First-principles data

r2SCAN run on Pt2Pb4Sb2O13 [Imm2] finished: EFG tensor eigenvalue Vzz for Sb = 5.98 ×10²¹ V/m², EFG asymmetry parameter η at the Sb site = 0.25, abs(CQ) for Sb = 78.5 MHz, highest zero-field quadrupole resonance frequency of the Sb nuclei = 23.3 MHz
r2SCAN+U+rVV10 run on FeYTlCl6 [C2] finished: EFG tensor eigenvalue Vzz for Tl = -2.86 ×10²¹ V/m², EFG asymmetry parameter η at the Tl site = 0.20, EFG tensor eigenvalue Vzz for Y = 1.24 ×10²¹ V/m², EFG asymmetry parameter η at the Y site = 0.36, EFG tensor eigenvalue Vzz for Fe = 20.5 ×10²¹ V/m², EFG asymmetry parameter η at the Fe site = 0.09
r2SCAN run on LiCe3Pa3S8 [R-3m] finished: EFG tensor eigenvalue Vzz for Li = 0.00 ×10²¹ V/m²
r2SCAN+rVV10 run on SnBi3Ag3Se8 [R-3m] finished: EFG tensor eigenvalue Vzz for Sn = -1.08 ×10²¹ V/m², EFG asymmetry parameter η at the Sn site = 0.00
r2SCAN+U run on Tl3CaNi2F9 [P-3m1] finished: EFG tensor eigenvalue Vzz for Ca = -0.84 ×10²¹ V/m², EFG asymmetry parameter η at the Ca site = 0.00, abs(CQ) for Ca = 0.830 MHz, highest zero-field quadrupole resonance frequency of the Ca nuclei = 0.178 MHz, EFG tensor eigenvalue Vzz for Ni = 0.059 ×10²¹ V/m², EFG asymmetry parameter η at the Ni site = 0.00
r2SCAN+rVV10 run on RhBaGe [P4/nmm] finished: EFG tensor eigenvalue Vzz for Ge = -0.63 ×10²¹ V/m², EFG asymmetry parameter η at the Ge site = 0.00, abs(CQ) for Ge = 3.00 MHz, highest zero-field quadrupole resonance frequency of the Ge nuclei = 0.501 MHz
r2SCAN run on PtLa2CaBa [P4/mmm] finished: EFG tensor eigenvalue Vzz for Ba = 0.89 ×10²¹ V/m², EFG asymmetry parameter η at the Ba site = 0.00, abs(CQ) for Ba = 5.06 MHz, highest zero-field quadrupole resonance frequency of the Ba nuclei = 2.53 MHz, EFG tensor eigenvalue Vzz for Ca = -6.33 ×10²¹ V/m², EFG asymmetry parameter η at the Ca site = 0.00
r2SCAN run on ScAgSeS [Cm] finished: EFG tensor eigenvalue Vzz for Se = 2.42 ×10²¹ V/m², EFG asymmetry parameter η at the Se site = 0.54, EFG tensor eigenvalue Vzz for S = -2.54 ×10²¹ V/m², EFG asymmetry parameter η at the S site = 0.11, abs(CQ) for S = 4.26 MHz, highest zero-field quadrupole resonance frequency of the S nuclei = 2.13 MHz
r2SCAN run on SrMg2Cu2Ge2 [R-3m] finished: EFG tensor eigenvalue Vzz for Sr = -1.38 ×10²¹ V/m², EFG asymmetry parameter η at the Sr site = 0.00, abs(CQ) for Sr = 10.2 MHz, highest zero-field quadrupole resonance frequency of the Sr nuclei = 1.70 MHz, EFG tensor eigenvalue Vzz for Mg = 0.55 ×10²¹ V/m², EFG asymmetry parameter η at the Mg site = 0.00
r2SCAN run on Pt5Ge [C2/m] finished: EFG tensor eigenvalue Vzz for Ge = 9.99 ×10²¹ V/m², EFG asymmetry parameter η at the Ge site = 0.36, abs(CQ) for Ge = 47.3 MHz, highest zero-field quadrupole resonance frequency of the Ge nuclei = 7.81 MHz
r2SCAN run on B11 AgZr finished: EFG tensor eigenvalue Vzz for Zr = 5.08 ×10²¹ V/m², EFG asymmetry parameter η at the Zr site = 0.00, abs(CQ) for Zr = 21.6 MHz, highest zero-field quadrupole resonance frequency of the Zr nuclei = 6.49 MHz, EFG tensor eigenvalue Vzz for Ag = -4.11 ×10²¹ V/m², EFG asymmetry parameter η at the Ag site = 0.00
r2SCAN run on Ir4PrB4 [P42/n] finished: EFG tensor eigenvalue Vzz for B = 1.32 ×10²¹ V/m², EFG asymmetry parameter η at the B site = 0.71, abs(CQ) for B = 1.30 MHz, highest zero-field quadrupole resonance frequency of the B nuclei = 0.701 MHz
r2SCAN run on Zn2Ni2NbTi2 [R-3m] finished: EFG tensor eigenvalue Vzz for Zn = -4.77 ×10²¹ V/m², EFG asymmetry parameter η at the Zn site = 0.00, abs(CQ) for Zn = 14.1 MHz, highest zero-field quadrupole resonance frequency of the Zn nuclei = 4.22 MHz
r2SCAN run on ZnCaOS [Pca21] finished: EFG tensor eigenvalue Vzz for S = 3.91 ×10²¹ V/m², EFG asymmetry parameter η at the S site = 0.37, abs(CQ) for S = 6.57 MHz, highest zero-field quadrupole resonance frequency of the S nuclei = 3.36 MHz
r2SCAN run on Pt4Mg4Sc5 [I4/m] finished: EFG tensor eigenvalue Vzz for Mg = 2.04 ×10²¹ V/m², EFG asymmetry parameter η at the Mg site = 0.28, abs(CQ) for Mg = 9.83 MHz, highest zero-field quadrupole resonance frequency of the Mg nuclei = 2.91 MHz
r2SCAN+U run on CoGeRuO6 [P-31c] finished: EFG tensor eigenvalue Vzz for O = -4.70 ×10²¹ V/m², EFG asymmetry parameter η at the O site = 0.28, abs(CQ) for O = 2.91 MHz, highest zero-field quadrupole resonance frequency of the O nuclei = 0.861 MHz
r2SCAN run on FeOTe [Cmmm] finished: EFG tensor eigenvalue Vzz for Fe = -4.39 ×10²¹ V/m², EFG asymmetry parameter η at the Fe site = 0.09, EFG tensor eigenvalue Vzz for O = -5.34 ×10²¹ V/m², EFG asymmetry parameter η at the O site = 0.09, abs(CQ) for O = 3.31 MHz, highest zero-field quadrupole resonance frequency of the O nuclei = 0.991 MHz
r2SCAN+rVV10 run on GeTe [Pnma] finished: EFG tensor eigenvalue Vzz for Ge = -5.32 ×10²¹ V/m², EFG asymmetry parameter η at the Ge site = 0.12, abs(CQ) for Ge = 25.2 MHz, highest zero-field quadrupole resonance frequency of the Ge nuclei = 4.20 MHz, EFG tensor eigenvalue Vzz for Te = -14.9 ×10²¹ V/m², EFG asymmetry parameter η at the Te site = 0.03
r2SCAN+U run on CuHo2Ge4O12 [P-1] finished: EFG tensor eigenvalue Vzz for Cu = -15.2 ×10²¹ V/m², EFG asymmetry parameter η at the Cu site = 0.02, abs(CQ) for Cu = 80.8 MHz, highest zero-field quadrupole resonance frequency of the Cu nuclei = 40.4 MHz
r2SCAN run on LiBF4 [P3121] finished: EFG tensor eigenvalue Vzz for Li = 0.052 ×10²¹ V/m², EFG asymmetry parameter η at the Li site = 0.35, abs(CQ) for Li = 0.051 MHz, highest zero-field quadrupole resonance frequency of the Li nuclei = 0.026 MHz, EFG tensor eigenvalue Vzz for B = -0.025 ×10²¹ V/m², EFG asymmetry parameter η at the B site = 0.21
r2SCAN run on YNi4Pt [F-43m] finished: EFG tensor eigenvalue Vzz for Y = 0.00 ×10²¹ V/m², EFG tensor eigenvalue Vzz for Ni = 1.02 ×10²¹ V/m², EFG asymmetry parameter η at the Ni site = 0.00, abs(CQ) for Ni = 3.98 MHz, highest zero-field quadrupole resonance frequency of the Ni nuclei = 1.99 MHz, EFG tensor eigenvalue Vzz for Pt = 0.00 ×10²¹ V/m²
r2SCAN+rVV10 run on PaPb2Na3Se6 [C2/m] finished: EFG tensor eigenvalue Vzz for Pb = 0.98 ×10²¹ V/m², EFG asymmetry parameter η at the Pb site = 0.85, EFG tensor eigenvalue Vzz for Pa = 3.65 ×10²¹ V/m², EFG asymmetry parameter η at the Pa site = 0.89
r2SCAN run on Ti2NiS4 [Cm] finished: EFG tensor eigenvalue Vzz for Ni = -2.10 ×10²¹ V/m², EFG asymmetry parameter η at the Ni site = 0.21, abs(CQ) for Ni = 8.24 MHz, highest zero-field quadrupole resonance frequency of the Ni nuclei = 4.15 MHz
r2SCAN+rVV10 run on MgC20N2F28 [P-1] finished: EFG tensor eigenvalue Vzz for Mg = -6.46 ×10²¹ V/m², EFG asymmetry parameter η at the Mg site = 0.08, abs(CQ) for Mg = 31.1 MHz, highest zero-field quadrupole resonance frequency of the Mg nuclei = 9.31 MHz, EFG tensor eigenvalue Vzz for N = -11.3 ×10²¹ V/m², EFG asymmetry parameter η at the N site = 0.87
r2SCAN+rVV10 run on ordered Mg0.5Cd0.5SnP2 [I-4] finished: EFG tensor eigenvalue Vzz for Mg = 0.43 ×10²¹ V/m², EFG asymmetry parameter η at the Mg site = 0.00, abs(CQ) for Mg = 2.06 MHz, highest zero-field quadrupole resonance frequency of the Mg nuclei = 0.618 MHz, EFG tensor eigenvalue Vzz for Cd = 1.84 ×10²¹ V/m², EFG asymmetry parameter η at the Cd site = 0.00
r2SCAN run on Sn4FeMn [I422] finished: EFG tensor eigenvalue Vzz for Sn = -13.7 ×10²¹ V/m², EFG asymmetry parameter η at the Sn site = 0.20
r2SCAN+rVV10 run on ZnRbIF2 [Cmcm] finished: EFG tensor eigenvalue Vzz for F = -6.24 ×10²¹ V/m², EFG asymmetry parameter η at the F site = 0.51
r2SCAN run on CoSrGe2 [Cmcm] finished: EFG tensor eigenvalue Vzz for Sr = 1.77 ×10²¹ V/m², EFG asymmetry parameter η at the Sr site = 0.48, abs(CQ) for Sr = 13.0 MHz, highest zero-field quadrupole resonance frequency of the Sr nuclei = 2.13 MHz, EFG tensor eigenvalue Vzz for Co = 1.44 ×10²¹ V/m², EFG asymmetry parameter η at the Co site = 0.15
r2SCAN+rVV10 run on OsTl2Br4Cl2 [C2/m] finished: EFG tensor eigenvalue Vzz for Tl = 3.23 ×10²¹ V/m², EFG asymmetry parameter η at the Tl site = 0.84, EFG tensor eigenvalue Vzz for Br = 33.6 ×10²¹ V/m², EFG asymmetry parameter η at the Br site = 0.16, abs(CQ) for Br = 251 MHz, highest zero-field quadrupole resonance frequency of the Br nuclei = 126 MHz
r2SCAN run on Ga2PtY8 [C2/m] finished: EFG tensor eigenvalue Vzz for Ga = 3.90 ×10²¹ V/m², EFG asymmetry parameter η at the Ga site = 0.20, abs(CQ) for Ga = 16.1 MHz, highest zero-field quadrupole resonance frequency of the Ga nuclei = 8.12 MHz
r2SCAN run on URb2Si4O12 [P-1] finished: EFG tensor eigenvalue Vzz for U = 85.1 ×10²¹ V/m², EFG asymmetry parameter η at the U site = 0.17
r2SCAN run on NiGe64 [R-3m] finished: EFG tensor eigenvalue Vzz for Ni = 2.11 ×10²¹ V/m², EFG asymmetry parameter η at the Ni site = 0.00, abs(CQ) for Ni = 8.27 MHz, highest zero-field quadrupole resonance frequency of the Ni nuclei = 4.13 MHz